crystal & space group & theory & site-resolved magnetic moment (Pa) [μB] & site-resolved magnetic moment (Pu) [μB] \\
\hline
PaPu2Zn6 & R-3m & r2SCAN & 0.84 & 4.97 \\